At the r2SCAN+rVV10 with HSE06 band edges level, an In-on-Bi antisite defect in Bi3InSe8Sn2 (space group C2/m) (at (0, 0, 0) on Wyckoff site 2a, growth optimized to form this defect) (remark: further charges may be stable) shows a defect formation energy at mid-gap of 0.07 eV. According to r2SCAN, Mn3Pt (space group P-4m2) has a density of states at the Fermi energy including spin-orbit interaction of 0.59 per eV per atom and an E_coh with spin-orbit coupling of 4.17 eV atom⁻¹. According to r2SCAN+U, CrF5Rb2(001) (space group Pnma) (outermost layer Rb, subsurface F) has a surface energy per unit area of 0.21 J m-2. According to r2SCAN with HSE06 band edges, Nb replacing Sn in alpha-PbO2-type O2Sn has a donor level (+/0) above Ev of 3.11 eV and a donor level (+/0) below Ec of 0.02 eV. At the r2SCAN with HSE06 band edges level, Ga on Si's site in FeSi2 (space group Cmce) (site 16g at 0.13 0.23 0.45) shows a no. of unpaired e⁻ (charge 0) of 1 and a no. of unpaired e⁻ (charge -1) of 0.00. According to r2SCAN, the Ba_Ca + Ca_Ba antisite pair in ordered Ba1.5Ca0.5Sn (space group Ibam) (charge: 0) has a site-exchange energy for two neighboring atoms of 0.21 eV. According to r2SCAN+rVV10 with HSE06 band edges, F on S's site in RbYS2 (space group R-3m) has a donor level (+/0) above Ev of 3.20 eV and a donor level (+/0) below Ec of 0.07 eV. At the HSE06 level, Ba replacing Cs in AgCsO (space group I4/mmm) shows a donor level (+/0) above Ev of 2.62 eV and a donor level (+/0) below Ec of 0.12 eV. At the r2SCAN level, Co at infinite dilution in ORuZr3 (space group Cmcm) (remark: it replaces Ru; with a chemical potential of -1.31 eV for the replaced atom) shows a heat of solution ΔH_sol from the pure element of -0.71 eV. According to r2SCAN with HSE06 band edges, Nd replacing Ca in CaF8In2 (space group C2/m) has a ZPL for capture of a valence-band hole (initial charge state 0) of 5.77 eV, a relaxation energy E_rel (hole capture, initial charge 0) of 2.17 eV, a mean phonon energy ħω for hole capture at q = 0 of 44 meV, a lower bound on the electron–phonon coupling strength (Huang–Rhys S) for hole capture at defect charge 0 of 49.4, a classical barrier ΔEb for non-radiative hole capture in the 0 charge state of 1.49 eV and a free-to-bound emission peak (radiative hole capture, initial q = 0) of 3.60 eV. At the r2SCAN with HSE06 band edges level, Li replacing Ca in CaF2Na2O7Si2Zr (space group P21/c) (optimal growth conditions for forming the defect) (remark: further charges may be stable) shows a charge-state 0 formation energy (EF at the VB maximum) of 1.51 eV and a charge-state -1 formation energy (EF at the VB maximum) of 3.59 eV. At the r2SCAN with HSE06 band edges level, Ag replacing Ca in cotunnite-type CaH2 (space group Pnma) (remark: further charges may be stable) shows a transition level (3+/+) above Ev of 1.35 eV, a transition level (3+/+) below Ec of 2.71 eV, a transition level (+/−) above Ev of 1.66 eV and a transition level (+/−) below Ec of 2.39 eV. According to r2SCAN, Cu2O5Y2(100) (space group Pnma) (outermost layer CuO2, subsurface CuO2 and Y4O2, from the bulk band edges) has an ionization energy of 5.35 eV. At the HSE06 level, vacancy-assisted diffusion of substitutional S on As sites in ordered zinc-blende In0.5Ga0.5As (space group P-4m2) (+2 charge state) (remark: The search reached its limit of time before it had tried every likely hop, so a lower path is likelier than usual; The guest and the vacancy have formal charges of one sign, so they may repel, and be kept together only by the definition) shows a [0 1 0] migration barrier of 2.31 eV and a highest solute-jump saddle-point energy Esp of 2.21 eV. At the r2SCAN+U level, the (010) surface of MnFeV4O12 (space group C2) (ending in 2 O over MnV2, from the bulk band edges) shows an ionization energy of 6.88 eV. According to r2SCAN, Bi2O7Pt2(100) (space group Fd-3m) (outermost layer half a plane of Bi2Pt2, subsurface O) has an unoccupied surface-state depth (Ec − Ess) of 0.36 eV and a scalar surface stress ½ Tr f (positive if tensile) of -1.4 N/m. According to r2SCAN, BiCuO3(100) (space group Pnma) (outermost layer Bi, subsurface 2 O) has an unoccupied surface-state depth (Ec − Ess) of 0.17 eV and a scalar surface stress ½ Tr f (positive if tensile) of 0.1 N/m. According to r2SCAN with HSE06 band edges, Sn replacing Bi in B2BiFO4 (space group P32) has a transition level (+/−) above Ev of 2.81 eV and a transition level (+/−) below Ec of 3.14 eV. According to r2SCAN, the neutral Ru vacancy in B4Ca2CoRu3 (space group P-4m2) (Ru-rich chemical potential, lattice site 1c, frac. coords. [0.5, 0.5, 0.5]) has a formation energy before geometry optimization of 2.79 eV and a total magnetic moment change ΔM of 0.0 μ_B. According to r2SCAN, Pt3RuSc4(001) (space group P4/mmm) (outermost layer Sc, subsurface Ru) has a workfunction of 2.98 eV. According to r2SCAN, C4NTi5 (space group R-3m) has a cell volume per atom of 10.0 Å³/atom. According to HSE06, C6H16Ag2Cl4N2(100) (space group P21/c) (outermost layer Ag, subsurface Cl, from the bulk band edges) has an ionization energy of 7.38 eV. According to r2SCAN with HSE06 band edges, the O vacancy in tetragonal HfO3Sr (position 4a, x/a = 0, y/b = 0, z/c = 0.25) (remark: further charges may be stable; The perfect crystal gains by a distortion that a defect or a carrier set off in another calculation, so it is probably unstable at 0 K, and these numbers are for the undistorted form) has a double donor level (2+/+) above Ev of 3.47 eV and a double donor level (2+/+) below Ec of 2.26 eV. At the HSE06 level, Si replacing Ga next to Se replacing As in zinc-blende AsGa (space group F-43m) (remark: shallow levels aren't counted) shows a most positive stable net charge of 2 e and a q_min (most negative stable charge) of 0 e.